Relaxed structures from a DFT study of a neutral S atom on Si's site in clean Si(001)-2×1, strained by −1.5% in its plane

They can include metastable forms and reference structures, such as a clean host or a free molecule. Learned potentials proposed many of the starting structures, and made any amorphous part.

A slab (H32SSi223), relaxed in r2SCAN+rVV10 with the first 64 atoms held:
256
Lattice="15.1441 0 0 0 15.1441 0 0 0 32.5" pbc="T T F"
H 1.122 1.893 6
H 2.664 1.893 6
H 4.908 1.893 6
H 6.45 1.893 6
H 8.694 1.893 6
H 10.236 1.893 6
H 12.48 1.893 6
H 14.022 1.893 6
H 1.122 5.679 6
H 2.664 5.679 6
H 4.908 5.679 6
H 6.45 5.679 6
H 8.694 5.679 6
H 10.236 5.679 6
H 12.48 5.679 6
H 14.022 5.679 6
H 1.122 9.465 6
H 2.664 9.465 6
H 4.908 9.465 6
H 6.45 9.465 6
H 8.694 9.465 6
H 10.236 9.465 6
H 12.48 9.465 6
H 14.022 9.465 6
H 1.122 13.251 6
H 2.664 13.251 6
H 4.908 13.251 6
H 6.45 13.251 6
H 8.694 13.251 6
H 10.236 13.251 6
H 12.48 13.251 6
H 14.022 13.251 6
Si 0 1.893 6.98
Si 3.786 1.893 6.98
Si 7.572 1.893 6.98
Si 11.358 1.893 6.98
Si 0 5.679 6.98
Si 3.786 5.679 6.98
Si 7.572 5.679 6.98
Si 11.358 5.679 6.98
Si 0 9.465 6.98
Si 3.786 9.465 6.98
Si 7.572 9.465 6.98
Si 11.358 9.465 6.98
Si 0 13.251 6.98
Si 3.786 13.251 6.98
Si 7.572 13.251 6.98
Si 11.358 13.251 6.98
Si 0 0 8.354
Si 3.786 0 8.354
Si 7.572 0 8.354
Si 11.358 0 8.354
Si 0 3.786 8.354
Si 3.786 3.786 8.354
Si 7.572 3.786 8.354
Si 11.358 3.786 8.354
Si 0 7.572 8.354
Si 3.786 7.572 8.354
Si 7.572 7.572 8.354
Si 11.358 7.572 8.354
Si 0 11.358 8.354
Si 3.786 11.358 8.354
Si 7.572 11.358 8.354
Si 11.358 11.358 8.354
Si 1.893 0 9.725
Si 5.678 0 9.73
Si 9.465 0 9.722
Si 13.252 0 9.73
Si 1.893 3.785 9.724
Si 5.679 3.785 9.73
Si 9.465 3.785 9.722
Si 13.251 3.785 9.73
Si 1.893 7.572 9.72
Si 5.679 7.572 9.728
Si 9.465 7.572 9.72
Si 13.251 7.572 9.728
Si 1.893 11.359 9.724
Si 5.679 11.359 9.73
Si 9.465 11.359 9.722
Si 13.251 11.359 9.73
Si 1.893 1.893 11.098
Si 5.677 1.892 11.107
Si 9.465 1.892 11.093
Si 13.253 1.892 11.107
Si 1.893 5.681 11.091
Si 5.678 5.68 11.104
Si 9.465 5.68 11.09
Si 13.251 5.68 11.104
Si 1.893 9.463 11.092
Si 5.678 9.464 11.104
Si 9.465 9.464 11.09
Si 13.251 9.464 11.104
Si 1.893 13.251 11.098
Si 5.677 13.252 11.107
Si 9.465 13.252 11.093
Si 13.253 13.252 11.107
Si 0.007 1.894 12.48
Si 3.779 1.893 12.48
Si 7.579 1.89 12.472
Si 11.351 1.891 12.473
Si 0.008 5.682 12.471
Si 3.778 5.683 12.471
Si 7.58 5.68 12.469
Si 11.35 5.681 12.469
Si 0.007 9.461 12.471
Si 3.778 9.461 12.472
Si 7.58 9.463 12.469
Si 11.35 9.464 12.469
Si 0.007 13.25 12.48
Si 3.779 13.251 12.48
Si 7.579 13.253 12.473
Si 11.351 13.253 12.473
Si 0.014 3.793 13.848
Si 3.775 3.794 13.847
Si 7.587 3.787 13.84
Si 11.351 3.788 13.841
Si 7.582 7.572 13.846
Si 11.341 7.572 13.845
Si 0.014 11.35 13.848
Si 3.775 11.351 13.847
Si 7.587 11.356 13.84
Si 11.351 11.357 13.841
Si 0.01 0 13.856
Si 3.773 0 13.857
Si 7.582 0 13.852
Si 11.342 0 13.852
Si 0.009 7.572 13.851
Si 3.771 7.572 13.852
Si 5.68 0 15.206
Si 13.245 0 15.203
Si 1.895 3.795 15.246
Si 5.684 3.797 15.19
Si 9.469 3.782 15.234
Si 13.252 3.797 15.196
Si 5.68 7.572 15.2
Si 9.461 7.572 15.246
Si 13.243 7.572 15.197
Si 1.895 11.349 15.246
Si 5.684 11.347 15.19
Si 13.252 11.347 15.196
Si 9.469 11.362 15.234
Si 1.891 0 15.257
Si 9.461 0 15.254
Si 1.889 7.572 15.251
Si 1.892 1.906 16.63
Si 5.678 1.91 16.554
Si 9.466 1.901 16.631
Si 13.252 1.905 16.555
Si 1.891 5.683 16.639
Si 5.686 5.683 16.568
Si 9.465 5.67 16.619
Si 13.244 5.689 16.57
Si 1.891 9.461 16.639
Si 5.686 9.461 16.569
Si 9.465 9.474 16.619
Si 13.244 9.456 16.571
Si 1.892 13.238 16.63
Si 5.678 13.234 16.553
Si 9.467 13.243 16.631
Si 13.252 13.239 16.554
Si 3.824 1.911 17.964
Si 7.531 1.922 17.963
Si 11.399 1.912 17.965
Si 15.106 1.907 17.967
Si 3.827 5.68 17.972
Si 7.551 5.672 17.976
Si 11.377 5.676 17.977
Si 15.101 5.683 17.976
Si 3.827 9.463 17.972
Si 7.552 9.472 17.976
Si 11.377 9.467 17.977
Si 15.101 9.462 17.976
Si 3.825 13.233 17.964
Si 7.532 13.223 17.962
Si 11.4 13.231 17.965
Si 15.106 13.238 17.966
Si 3.844 0 19.305
Si 7.504 0 19.281
Si 11.454 -0.001 19.301
Si 15.111 0 19.316
Si 3.894 7.572 19.343
Si 7.624 7.572 19.336
Si 11.329 7.572 19.348
Si 3.831 3.797 19.357
Si 7.506 3.8 19.378
Si 11.396 3.797 19.366
Si 15.058 3.795 19.354
Si 15.069 7.572 19.353
Si 3.832 11.347 19.357
Si 7.506 11.344 19.378
Si 11.398 11.346 19.366
Si 15.059 11.35 19.354
Si 9.471 0 20.48
S 9.472 7.573 20.525
Si 1.913 -0.001 20.582
Si 1.868 3.792 20.603
Si 9.452 3.757 20.636
Si 1.918 7.571 20.595
Si 1.869 11.352 20.603
Si 9.454 11.389 20.637
Si 5.681 0 20.767
Si 13.289 0 20.795
Si 5.763 7.572 20.832
Si 13.206 7.572 20.844
Si 5.664 3.808 20.854
Si 13.221 3.8 20.851
Si 5.664 11.336 20.854
Si 13.223 11.344 20.852
Si 9.498 1.812 21.861
Si 1.891 1.888 21.939
Si 1.891 13.255 21.941
Si 9.498 13.335 21.861
Si 1.896 5.685 21.955
Si 1.896 9.458 21.953
Si 5.643 1.87 22.196
Si 13.257 1.877 22.218
Si 5.643 13.274 22.196
Si 13.257 13.267 22.22
Si 5.7 5.702 22.279
Si 13.23 5.694 22.277
Si 5.701 9.441 22.279
Si 13.23 9.451 22.277
Si 9.482 5.146 22.483
Si 9.482 10.004 22.485
Si 11.239 1.749 23.422
Si 7.674 1.886 23.37
Si 7.674 13.257 23.37
Si 11.238 13.395 23.423
Si 3.675 1.773 23.496
Si 0.1 1.999 23.491
Si 0.103 5.578 23.501
Si 3.685 5.815 23.51
Si 3.685 9.332 23.508
Si 0.105 9.563 23.498
Si 0.1 13.141 23.493
Si 3.675 13.375 23.499
Si 7.618 5.915 23.661
Si 11.331 5.922 23.677
Si 7.619 9.227 23.659
Si 11.332 9.222 23.679
Si 8.682 -0.001 24.239
Si 2.806 3.796 24.228
Si 2.807 11.352 24.228
Si 0.992 15.142 24.241
Si 10.644 3.814 24.336
Si 0.996 7.57 24.266
Si 10.645 11.331 24.338
Si 8.369 3.848 24.407
Si 8.368 11.294 24.408
Si 3.204 0.002 25.011
Si 10.88 0 25.008
Si 0.594 3.784 24.98
Si 3.209 7.574 25.033
Si 0.595 11.355 24.981
Si 8.296 7.571 25.14
Si 10.731 7.571 25.224

A slab (H32SSi223), relaxed in r2SCAN+rVV10 with the first 64 atoms held:
256
Lattice="15.1441 0 0 0 15.1441 0 0 0 32.5" pbc="T T F"
H 1.122 1.893 6
H 2.664 1.893 6
H 4.908 1.893 6
H 6.45 1.893 6
H 8.694 1.893 6
H 10.236 1.893 6
H 12.48 1.893 6
H 14.022 1.893 6
H 1.122 5.679 6
H 2.664 5.679 6
H 4.908 5.679 6
H 6.45 5.679 6
H 8.694 5.679 6
H 10.236 5.679 6
H 12.48 5.679 6
H 14.022 5.679 6
H 1.122 9.465 6
H 2.664 9.465 6
H 4.908 9.465 6
H 6.45 9.465 6
H 8.694 9.465 6
H 10.236 9.465 6
H 12.48 9.465 6
H 14.022 9.465 6
H 1.122 13.251 6
H 2.664 13.251 6
H 4.908 13.251 6
H 6.45 13.251 6
H 8.694 13.251 6
H 10.236 13.251 6
H 12.48 13.251 6
H 14.022 13.251 6
Si 0 1.893 6.98
Si 3.786 1.893 6.98
Si 7.572 1.893 6.98
Si 11.358 1.893 6.98
Si 0 5.679 6.98
Si 3.786 5.679 6.98
Si 7.572 5.679 6.98
Si 11.358 5.679 6.98
Si 0 9.465 6.98
Si 3.786 9.465 6.98
Si 7.572 9.465 6.98
Si 11.358 9.465 6.98
Si 0 13.251 6.98
Si 3.786 13.251 6.98
Si 7.572 13.251 6.98
Si 11.358 13.251 6.98
Si 0 0 8.354
Si 3.786 0 8.354
Si 7.572 0 8.354
Si 11.358 0 8.354
Si 0 3.786 8.354
Si 3.786 3.786 8.354
Si 7.572 3.786 8.354
Si 11.358 3.786 8.354
Si 0 7.572 8.354
Si 3.786 7.572 8.354
Si 7.572 7.572 8.354
Si 11.358 7.572 8.354
Si 0 11.358 8.354
Si 3.786 11.358 8.354
Si 7.572 11.358 8.354
Si 11.358 11.358 8.354
Si 1.894 0.003 9.725
Si 5.678 -0.001 9.728
Si 13.251 -0.001 9.729
Si 1.894 3.787 9.724
Si 5.679 3.786 9.728
Si 9.465 3.785 9.721
Si 13.251 3.786 9.73
Si 1.893 7.573 9.723
Si 5.679 7.574 9.728
Si 9.465 7.574 9.721
Si 13.251 7.573 9.73
Si 1.894 11.356 9.725
Si 5.678 11.359 9.729
Si 9.465 11.359 9.721
Si 13.25 11.357 9.731
Si 9.465 15.142 9.721
Si 1.895 1.898 11.099
Si 5.676 1.893 11.103
Si 9.468 1.892 11.088
Si 13.253 1.893 11.106
Si 1.892 5.681 11.094
Si 5.676 5.68 11.102
Si 9.467 5.68 11.088
Si 13.252 5.681 11.106
Si 1.896 9.461 11.101
Si 5.676 9.466 11.105
Si 9.466 9.466 11.091
Si 13.249 9.463 11.11
Si 1.89 13.252 11.092
Si 5.676 13.251 11.106
Si 9.464 13.251 11.092
Si 13.25 13.251 11.106
Si 0.008 1.896 12.475
Si 3.784 1.898 12.481
Si 7.579 1.883 12.462
Si 11.35 1.889 12.47
Si 0.007 5.683 12.476
Si 3.781 5.683 12.474
Si 7.58 5.68 12.463
Si 11.348 5.681 12.472
Si 0.006 9.469 12.475
Si 3.785 9.462 12.486
Si 7.578 9.475 12.468
Si 11.344 9.465 12.48
Si 11.348 13.25 12.472
Si 0.006 13.254 12.473
Si 3.774 13.252 12.472
Si 7.578 13.251 12.471
Si 0.012 0.003 13.848
Si 3.768 0.001 13.846
Si 7.585 -0.001 13.846
Si 0.011 3.791 13.848
Si 7.582 3.782 13.824
Si 11.351 3.788 13.841
Si 0.014 7.577 13.849
Si 7.587 7.575 13.833
Si 0.006 11.362 13.848
Si 7.578 11.361 13.848
Si 11.349 15.142 13.846
Si 3.771 3.801 13.857
Si 3.778 7.562 13.866
Si 11.349 7.566 13.856
Si 3.764 11.361 13.85
Si 11.339 11.359 13.851
Si 1.891 0.005 15.249
Si 13.251 0.004 15.197
Si 5.698 3.771 15.197
Si 9.452 3.75 15.226
Si 13.247 3.79 15.198
Si 5.708 7.591 15.21
Si 9.45 7.592 15.248
Si 13.254 7.584 15.202
Si 1.883 11.366 15.25
Si 5.67 11.366 15.194
Si 9.455 11.362 15.248
Si 13.244 11.365 15.197
Si 5.676 15.138 15.188
Si 9.468 15.134 15.242
Si 1.889 3.792 15.253
Si 1.893 7.585 15.255
Si 5.643 5.671 16.544
Si 1.882 1.898 16.634
Si 5.658 1.883 16.554
Si 9.475 1.879 16.629
Si 13.249 1.898 16.559
Si 1.896 5.69 16.628
Si 9.524 5.654 16.563
Si 13.238 5.687 16.553
Si 1.882 9.478 16.64
Si 5.663 9.482 16.57
Si 9.466 9.475 16.645
Si 13.248 9.476 16.565
Si 1.884 13.258 16.635
Si 5.669 13.255 16.564
Si 9.461 13.25 16.637
Si 13.247 13.257 16.561
Si 7.528 1.9 17.932
S 7.529 5.675 17.943
Si 3.81 1.899 17.971
Si 11.398 1.897 17.971
Si 15.098 1.899 17.975
Si 3.822 5.693 18.004
Si 11.387 5.684 17.998
Si 15.099 5.693 17.979
Si 3.809 9.484 17.98
Si 7.526 9.481 17.964
Si 11.396 9.48 17.979
Si 15.098 9.476 17.981
Si 3.812 13.261 17.972
Si 7.525 13.262 17.966
Si 11.392 13.257 17.97
Si 15.1 13.26 17.973
Si 3.809 0.01 19.344
Si 7.485 0.021 19.35
Si 11.39 0.005 19.342
Si 15.058 0.007 19.35
Si 3.84 3.789 19.35
Si 15.096 3.795 19.342
Si 11.392 7.588 19.349
Si 7.53 3.75 19.359
Si 11.438 3.785 19.353
Si 3.801 7.596 19.355
Si 15.056 7.584 19.356
Si 7.476 7.673 19.444
Si 3.849 11.376 19.357
Si 7.528 11.373 19.36
Si 11.43 11.373 19.357
Si 15.099 11.371 19.35
Si 1.86 0.018 20.61
Si 9.436 0.021 20.597
Si 1.894 3.805 20.614
Si 9.485 3.845 20.599
Si 1.853 7.593 20.625
Si 9.455 7.571 20.627
Si 1.901 11.376 20.617
Si 9.48 11.383 20.613
Si 5.638 0.019 20.825
Si 13.214 0.009 20.832
Si 5.681 3.831 20.822
Si 13.277 3.8 20.841
Si 13.216 7.582 20.843
Si 5.693 11.376 20.836
Si 13.273 11.371 20.84
Si 5.603 7.584 20.862
Si 9.416 1.924 21.925
Si 1.871 1.911 21.958
Si 1.879 5.696 21.961
Si 9.443 5.7 21.994
Si 1.874 9.491 21.972
Si 9.436 9.49 21.954
Si 1.878 13.272 21.958
Si 9.447 13.282 21.962
Si 5.674 1.916 22.227
Si 13.235 1.901 22.242
Si 13.241 9.478 22.25
Si 5.663 13.274 22.244
Si 5.657 5.695 22.266
Si 13.238 5.691 22.255
Si 5.657 9.491 22.253
Si 13.241 13.266 22.251
Si 0.084 1.795 23.509
Si 7.658 1.818 23.49
Si 3.669 2.038 23.487
Si 11.215 2.027 23.459
Si 3.658 5.582 23.511
Si 11.248 5.575 23.525
Si 0.094 5.799 23.506
Si 7.649 5.814 23.519
Si 0.088 9.368 23.516
Si 7.655 9.378 23.5
Si 3.662 9.608 23.513
Si 11.233 9.584 23.484
Si 3.669 13.155 23.502
Si 11.243 13.153 23.508
Si 0.098 13.373 23.499
Si 7.656 13.392 23.499
Si 2.801 0.024 24.227
Si 10.336 0.013 24.213
Si 0.975 3.793 24.25
Si 10.345 7.579 24.231
Si 8.524 11.384 24.245
Si 8.532 3.812 24.258
Si 2.801 7.594 24.256
Si 0.963 11.37 24.274
Si 0.594 0.012 24.988
Si 8.139 0.033 24.979
Si 3.189 3.8 25.006
Si 10.749 3.782 24.996
Si 0.591 7.58 24.993
Si 8.14 7.601 24.997
Si 3.182 11.388 25.012
Si 10.735 11.362 24.97

A slab (H32SSi223), relaxed in r2SCAN+rVV10 with the first 64 atoms held:
256
Lattice="15.1441 0 0 0 15.1441 0 0 0 32.5" pbc="T T F"
H 1.122 1.893 6
H 2.664 1.893 6
H 4.908 1.893 6
H 6.45 1.893 6
H 8.694 1.893 6
H 10.236 1.893 6
H 12.48 1.893 6
H 14.022 1.893 6
H 1.122 5.679 6
H 2.664 5.679 6
H 4.908 5.679 6
H 6.45 5.679 6
H 8.694 5.679 6
H 10.236 5.679 6
H 12.48 5.679 6
H 14.022 5.679 6
H 1.122 9.465 6
H 2.664 9.465 6
H 4.908 9.465 6
H 6.45 9.465 6
H 8.694 9.465 6
H 10.236 9.465 6
H 12.48 9.465 6
H 14.022 9.465 6
H 1.122 13.251 6
H 2.664 13.251 6
H 4.908 13.251 6
H 6.45 13.251 6
H 8.694 13.251 6
H 10.236 13.251 6
H 12.48 13.251 6
H 14.022 13.251 6
Si 0 1.893 6.98
Si 3.786 1.893 6.98
Si 7.572 1.893 6.98
Si 11.358 1.893 6.98
Si 0 5.679 6.98
Si 3.786 5.679 6.98
Si 7.572 5.679 6.98
Si 11.358 5.679 6.98
Si 0 9.465 6.98
Si 3.786 9.465 6.98
Si 7.572 9.465 6.98
Si 11.358 9.465 6.98
Si 0 13.251 6.98
Si 3.786 13.251 6.98
Si 7.572 13.251 6.98
Si 11.358 13.251 6.98
Si 0 0 8.354
Si 3.786 0 8.354
Si 7.572 0 8.354
Si 11.358 0 8.354
Si 0 3.786 8.354
Si 3.786 3.786 8.354
Si 7.572 3.786 8.354
Si 11.358 3.786 8.354
Si 0 7.572 8.354
Si 3.786 7.572 8.354
Si 7.572 7.572 8.354
Si 11.358 7.572 8.354
Si 0 11.358 8.354
Si 3.786 11.358 8.354
Si 7.572 11.358 8.354
Si 11.358 11.358 8.354
Si 1.895 0.004 9.727
Si 5.677 -0.001 9.73
Si 9.463 -0.001 9.722
Si 1.894 3.787 9.725
Si 5.679 3.786 9.729
Si 9.464 3.785 9.721
Si 13.251 3.785 9.728
Si 1.894 7.572 9.725
Si 5.678 7.573 9.729
Si 9.464 7.573 9.721
Si 13.251 7.573 9.728
Si 1.895 11.355 9.727
Si 5.678 11.359 9.73
Si 9.464 11.359 9.722
Si 13.253 11.363 9.726
Si 13.253 15.138 9.725
Si 1.899 1.899 11.103
Si 5.676 1.893 11.106
Si 9.465 1.892 11.091
Si 13.26 1.886 11.095
Si 1.892 5.68 11.097
Si 5.677 5.68 11.105
Si 9.465 5.679 11.089
Si 13.25 5.679 11.104
Si 1.899 9.46 11.103
Si 5.676 9.465 11.106
Si 9.464 9.466 11.091
Si 13.258 9.471 11.096
Si 1.887 13.251 11.093
Si 5.673 13.251 11.108
Si 9.46 13.251 11.094
Si 13.245 13.251 11.109
Si 0.008 1.892 12.474
Si 3.787 1.903 12.49
Si 7.576 1.889 12.47
Si 11.36 1.879 12.454
Si 0.005 5.68 12.475
Si 3.78 5.681 12.479
Si 7.578 5.679 12.468
Si 11.349 5.679 12.47
Si 0.007 9.467 12.474
Si 3.787 9.457 12.49
Si 7.576 9.469 12.471
Si 11.358 9.476 12.457
Si 0.002 13.251 12.475
Si 3.771 13.252 12.474
Si 7.573 13.251 12.474
Si 11.342 13.25 12.477
Si 0.005 0 13.849
Si 7.579 0 13.849
Si 11.34 0.001 13.848
Si 0.008 3.786 13.848
Si 7.584 3.786 13.839
Si 11.36 3.771 13.82
Si 0.013 7.574 13.848
Si 7.59 7.572 13.841
Si 11.362 7.585 13.826
Si -0.001 11.358 13.849
Si 7.571 11.358 13.849
Si 11.332 11.356 13.849
Si 3.764 0.001 13.851
Si 3.78 3.805 13.873
Si 3.785 7.557 13.873
Si 3.758 11.359 13.852
Si 13.243 0 15.197
Si 9.478 3.749 15.204
Si 5.705 3.788 15.226
Si 13.243 3.784 15.195
Si 5.711 7.577 15.226
Si 9.481 7.6 15.213
Si 13.25 7.576 15.197
Si 5.663 11.364 15.196
Si 13.235 11.359 15.197
Si 5.671 15.14 15.194
Si 9.457 15.142 15.25
Si 1.883 0 15.251
Si 1.885 3.786 15.254
Si 1.891 7.576 15.254
Si 1.875 11.36 15.251
Si 9.447 11.357 15.251
Si 9.645 5.669 16.462
Si 1.871 1.893 16.637
Si 5.649 1.885 16.565
Si 9.456 1.895 16.632
Si 13.236 1.893 16.56
Si 1.88 5.681 16.631
Si 5.618 5.683 16.603
Si 13.248 5.68 16.554
Si 1.871 9.469 16.639
Si 5.651 9.476 16.57
Si 9.454 9.461 16.636
Si 13.236 9.467 16.561
Si 9.449 13.25 16.636
Si 1.873 13.252 16.636
Si 5.659 13.253 16.565
Si 13.235 13.251 16.561
Si 3.796 1.893 17.978
Si 7.512 1.921 17.951
Si 11.38 1.892 17.972
Si 15.084 1.892 17.976
Si 3.78 5.682 18.016
Si 11.401 5.677 17.977
Si 15.096 5.681 17.976
Si 7.512 9.443 17.961
Si 3.795 9.472 17.981
Si 11.38 9.469 17.974
Si 15.084 9.466 17.978
Si 11.378 13.25 17.971
Si 3.801 13.253 17.974
Si 7.513 13.255 17.971
Si 15.087 13.252 17.974
S 7.401 5.69 18.083
Si 3.793 0.001 19.35
Si 11.372 -0.001 19.343
Si 11.41 3.785 19.346
Si 15.075 3.787 19.346
Si 11.368 7.572 19.34
Si 15.084 11.36 19.349
Si 7.47 0.021 19.352
Si 15.042 -0.001 19.35
Si 3.814 3.777 19.364
Si 7.467 3.773 19.402
Si 3.77 7.588 19.364
Si 7.424 7.601 19.425
Si 15.032 7.573 19.351
Si 7.512 11.349 19.354
Si 3.836 11.364 19.356
Si 11.413 11.36 19.351
Si 1.842 0.004 20.613
Si 9.419 0.003 20.602
Si 1.868 3.786 20.625
Si 9.457 3.828 20.597
Si 9.419 7.541 20.605
Si 1.822 7.579 20.629
Si 1.888 11.361 20.615
Si 9.463 11.362 20.608
Si 5.621 0.007 20.832
Si 13.197 0 20.831
Si 13.248 3.789 20.837
Si 13.189 7.569 20.835
Si 5.678 11.361 20.835
Si 13.255 11.359 20.834
Si 5.635 3.8 20.865
Si 5.572 7.57 20.874
Si 9.404 1.906 21.928
Si 9.407 9.461 21.939
Si 1.853 1.892 21.969
Si 1.856 5.681 21.97
Si 9.425 5.682 21.993
Si 1.856 9.475 21.974
Si 1.864 13.255 21.959
Si 9.432 13.257 21.959
Si 13.214 1.892 22.242
Si 13.219 9.464 22.243
Si 5.649 13.257 22.245
Si 13.223 13.253 22.245
Si 5.639 1.89 22.257
Si 5.632 5.682 22.287
Si 13.215 5.68 22.252
Si 5.639 9.48 22.261
Si 0.06 1.779 23.513
Si 7.641 1.798 23.497
Si 3.641 2.011 23.515
Si 11.2 2.011 23.468
Si 3.631 5.57 23.53
Si 11.226 5.565 23.522
Si 0.065 5.789 23.514
Si 7.633 5.796 23.531
Si 0.062 9.356 23.517
Si 7.64 9.356 23.502
Si 3.644 9.585 23.521
Si 11.21 9.56 23.477
Si 3.652 13.144 23.505
Si 11.226 13.143 23.501
Si 0.073 13.364 23.502
Si 7.643 13.368 23.502
Si 10.333 0.002 24.227
Si 10.331 7.567 24.248
Si 8.514 11.362 24.243
Si 2.77 0.002 24.255
Si 0.945 3.782 24.259
Si 8.518 3.793 24.266
Si 2.764 7.582 24.269
Si 0.953 11.36 24.253
Si 8.129 0.012 24.981
Si 3.155 3.784 25.019
Si 10.735 3.772 24.996
Si 0.549 7.573 25.005
Si 8.122 7.585 25.008
Si 10.728 11.345 24.962
Si 3.165 11.371 25.01
Si 0.556 15.14 25.002
